Formula	System	Theory	Remark	EB(Zn 2p3/2) − EB(substrate Zn 2p3/2) [eV]	ΔBE_initial(Zn 2p3/2) vs. substrate peak [eV]	Relaxation contribution to the Zn 2p3/2 chemical shift with respect to the substrate peak [eV]
clean a-InGaZnO4 slab	surface Zn atom (bonded to 3 O, and to O of the adsorbate; 1.5 Å below the adsorbate-free surface's top heavy atom) beside intact adsorbed AlMe2(OiPr), adsorbed at a surface density of 0.86 × 10¹⁴ per cm²	r2SCAN ΔSCF on r2SCAN+rVV10 geometries	its lab check passed, but had no case like this; one small patch, and a learned potential made the glass	0.09	-0.06	0.15